| Formula | Case | Method | Remark | Gibbs energy of the sixth transition state relative to the separated reactants (Si-O breaks, 25 °C) [kJ/mol] |
|---|---|---|---|---|
| aqueous H2O2 oxidizing the Si-Si bond of the silicon model cluster SiF3-SiF3 | 3 extra explicit H2O, [etchant] = 1 M, multistep oxidation pathway | PBE0-D3(BJ)/SMD//B3LYP-D4 | this method missed its lab check; no saddle was found, so a constrained structure stands in for it | 7.0 |